Calculated properties

| Compound | Space group | Case | Functional | Remark | Theoretical band gap [eV] | lab value |
|---|---|---|---|---|---|---|
| Au2Pt | #12 | uniaxial strain ∥ [100]: -2.4% | HSE06 hybrid DFT | - | 0.00 | - |
| F3MgTl | #221 | under 8 GPa | M06-SX | - | 5.25 | - |
| Br5Cs2IZr | #107 | +0.8% isotropic strain within the (100) plane | r2SCAN meta-GGA | - | 2.66 | - |
| Si2V | #70 | constrained to the TiSi2 lattice | HSE06 hybrid DFT | - | 0.00 | unstrained Si2V (P6222): band gap 0 eV (a metal, no gap) |
| Ge2NiPtTi2 | #115 | - | N12-SX | - | 0.62 | - |
| Pt3In | R-3m | - | GGA-PBEsol | - | 0.00 | Pt3In (Cu3Au type, Pm-3m): band gap 0 eV (a metal, no gap) |
| As3GeHf2 | #115 | - | N12-SX | - | 0.00 | - |
| F6NiSr | #166 | - | HSE06 hybrid DFT | - | 4.10 | - |
| NaCuSe | Cmcm | at 4 GPa | DFT-LDA | - | 1.26 | - |
| I4In2Se | #139 | - | r2SCAN meta-GGA | - | 0.87 | - |
| Ge3Si5 | #160 | - | WC | - | 0.35 | - |
| Cr5Cu | #10 | - | GGA-PBEsol | - | 0.00 | - |
| AsBa2I2SbSr2 | #10 | constrained to the Ba2Sr2AsSbBr2 lattice | HSE06 hybrid DFT | - | 1.40 | - |
| O3W | #57 | uniaxial strain ∥ [100]: +0.75% | r2SCAN meta-GGA | - | 1.63 | unstrained O3W (P21/c): band gap 2.7 eV (indirect) |
| Al2Co3Nb | #123 | under 20 GPa | HSE06 hybrid DFT | - | 0.00 | - |
| AlGaPoS4 | #82 | - | r2SCAN+D3(BJ) | - | 2.02 | - |
| GeO2 | P21/c | on the lattice of TiO2 | HSE06 hybrid DFT | - | 2.88 | unstrained GeO2 (rutile, P42/mnm): band gap 4.6 eV |
| KNaS | #129 | - | mBEEF | - | 2.59 | - |
| Ba2RuRhGe2 | P-4m2 | -0.5% uniaxial strain along [100] | HSE06 hybrid DFT | - | 0.00 | - |
| Hg2Mg2Se3Te | #156 | - | evGW@r2SCAN | - | 0.85 | - |
| C2Sr | #12 | - | evGW0@PBEsol | - | 4.40 | - |
| MgCd2As2 | P-3m1 | - | WC | - | 0.00 | - |
| Br2Cl4PdSe2 | #2 | under 6 GPa | HISS+SOC | doubtful: the cells may differ in a second way, such as a distortion that only some of them made, so their differences needn't come from the stated change | 2.77 | - |
| Co2Ta | #65 | - | GGA-PBEsol | - | 0.00 | - |